Calculated properties

BEEF-vdW gives Al2S2Se [Imm2] a computed smallest direct gap of 1.521 eV.